Computed values

PBEsol on r2SCAN geometries run on trinickel silicide (Pm-3m), Fe_Si (remark: not checked against measurements) finished: dissolution energy of Fe with elemental bulk Fe and Si as reference states = 2.24 eV
PBEsol ΔSCF on r2SCAN+rVV10 geometries run on O-precovered Ru(0001) (0.25 ML, hcp sites, 2×2), C atom (bonded to O and Co, and to 3 Ru of the surface; one of 3 alike) of intact adsorbed Co(CO)3(NO), coverage = 0.99/nm2 (remark: not checked against measurements) finished: C 1s BE shift (adsorbate-free surface WF added, ref. C bound to O and Co in Co(CO)3(NO) gas) = -2.94 eV